{"compound": "near-interface H interstitial in Si₄O₅N₂/Si(001)", "system": "2.4 Å into the Si from interface 1, bonded to 2 Si at charge +1, bonded to 1 Si at charge -1", "method": "r2SCAN", "remark": "one site in one model; its depth differs with its charge; the same calculation in HSE06 missed its lab check", "effective correlation energy U_eff at charge state 0 [eV]": -0.23}